{"compound": "CaMnO2", "space_group": "C2/m, monoclinic", "system": "-2.4% biaxial strain in the (001) plane, other dimensions held", "method": "PET-OMat-S (machine-learned potential)", "energy relative to the unstrained structure [meV atom⁻¹]": 14.10, "⟨σ_∥⟩ (tension positive) [GPa]": -7.756}